Compound	Space group	Functional	Remark	Direct absorption edge (α = 1 μm⁻¹) [eV]	Calculated offset of the absorption onset above the band gap [eV]	Direct absorption edge (α = 10 μm⁻¹) [eV]	Direct absorption coefficient at 589 nm [per μm]	Ideal solar cell efficiency for a 0.5 μm thick absorber with direct absorption only [%]
orthorhombic C₁₆H₁₂N₂O₈Zn	Fdd2	r2SCAN+rVV10 shifted to the HSE06 gap	-	4.23	0.05	4.35	0.00	0.0
MoO2(TeO3)	P21/c	r2SCAN+rVV10 shifted to the HSE06 gap	-	4.04	0.13	4.26	0.00	0.0
KBiP2S6	P21	r2SCAN shifted to the HSE06 gap	-	3.27	0.19	3.44	0.00	2.4
RbIn2UBr6	R3	r2SCAN+U shifted to the HSE06 gap	-	3.00	0.09	4.43	0.00	4.3
51R-SiC	R3m	r2SCAN shifted to the HSE06 gap	-	4.63	1.74	5.41	0.00	0.0
monoclinic K₂NdTmS₄	P2/m	r2SCAN+rVV10 shifted to the HSE06 gap	4f levels left out	3.63	0.50	3.84	0.00	1.1
tetragonal NaTlHgF₆	P4₂nm	r2SCAN shifted to the HSE06 gap	-	4.06	0.59	5.16	0.00	0.1
orthorhombic LaEuZr₂O₇	Imma	r2SCAN shifted to the HSE06 gap	-	3.15	0.16	4.05	0.00	3.0
triclinic Fe₂B₂O₅	P1̄	r2SCAN+U shifted to the HSE06 gap	-	4.00	0.50	6.12	0.00	0.2
tetragonal Cs₂EuI₂Cl₂	I4/mmm	r2SCAN+rVV10 shifted to the HSE06 gap	-	3.39	0.00	3.98	0.00	1.5
Na2LiMgH5	Cmc21	r2SCAN shifted to the HSE06 gap	-	3.83	0.08	5.13	0.00	0.2
trigonal KNaTeO₃	P3̄	r2SCAN shifted to the HSE06 gap	-	5.00	0.31	5.11	0.00	0.0
orthorhombic Co₂Br₃Cl	Pmm2	r2SCAN+U+rVV10 shifted to the HSE06 gap	-	3.97	0.33	4.25	0.00	0.1
monoclinic Rb₃BrClF	P2₁/m	r2SCAN+rVV10 shifted to the HSE06 gap	-	5.96	0.06	6.90	0.00	0.0
monoclinic FeInGaF₆	C2	r2SCAN+U shifted to the HSE06 gap	-	4.68	1.04	4.88	0.00	0.0
BaAgZr2F11	I41/a	r2SCAN shifted to the HSE06 gap	-	5.70	0.01	6.68	0.00	0.0
orthorhombic Bi₃GaO₆	Cmc2₁	r2SCAN shifted to the HSE06 gap	-	3.92	0.23	4.10	0.00	0.1
Rb2AgNbS4	Fddd	r2SCAN+rVV10 shifted to the HSE06 gap	-	3.20	0.07	3.55	0.00	2.8
hexagonal YSnO₂N	P6₃cm	r2SCAN shifted to the HSE06 gap	-	3.33	0.17	3.98	0.00	2.0
C12H10Cl2N2O2	P-1	r2SCAN+rVV10 shifted to the HSE06 gap	-	4.42	0.03	4.86	0.00	0.0
triclinic Na₂Cr₂O₇	P1̄	r2SCAN shifted to the HSE06 gap	-	4.10	0.08	4.21	0.00	0.0
orthorhombic Li₃VO₄	Pmn2₁	r2SCAN shifted to the HSE06 gap	-	5.81	0.07	5.83	0.00	0.0
trigonal KBiVBr₆	P3̄1c	r2SCAN+U+rVV10 shifted to the HSE06 gap	-	3.21	0.11	3.52	0.00	2.6
monoclinic C₁₃H₁₉ClO₄	P2₁	r2SCAN+rVV10 shifted to the HSE06 gap	-	5.81	0.01	6.13	0.00	0.0
triclinic KC₂O₂N₅	P1̄	r2SCAN shifted to the HSE06 gap	-	3.50	0.07	4.41	0.00	1.2
orthorhombic SrMg₂O₃	Immm	r2SCAN shifted to the HSE06 gap	-	5.21	0.23	5.98	0.00	0.0
triclinic ZnSnP₂O₇	P1̄	r2SCAN shifted to the HSE06 gap	-	5.23	0.23	5.44	0.00	0.0
orthorhombic Rb₂ZrSiO₅	Pnma	r2SCAN shifted to the HSE06 gap	-	5.36	0.05	6.06	0.00	0.0
CdGaAlTeS3	P1	r2SCAN+rVV10 shifted to the HSE06 gap	-	3.23	0.20	3.72	0.00	2.8
monoclinic Rb₅BrCl₄	C2/m	r2SCAN+rVV10 shifted to the HSE06 gap	-	5.99	0.14	6.92	0.00	0.0
orthorhombic MgFeAl₆Si₂O₁₂(BO₃)₂	Pmc2₁	r2SCAN+U shifted to the HSE06 gap	-	6.24	2.36	7.64	0.00	0.0
monoclinic CmBrCl₂	Pm	r2SCAN+rVV10 shifted to the HSE06 gap	-	5.09	0.04	5.18	0.00	0.0